Calculated properties

crystal, space group, theory, net magnetic moment μ [Bohr magnetons per atom]
GeHLaRu, #129, r2SCAN meta-GGA, 0.0
NO32P7Sb8, #8, rev-vdW-DF2, 0.0
Sn3Ti5, #193, r2SCAN meta-GGA, 0.0
LuCo3, Pm-3m, r2SCAN meta-GGA, 0.9
Bi4InSe7, #156, r²SCAN+rVV10, 0.0
Mn2CoB2, Cmmm, r2SCAN meta-GGA, 1.4
AgInTe2, P-4m2, r²SCAN+rVV10, 0.0
Zn2SnSiAs4, I-4, HSEsol, 0.0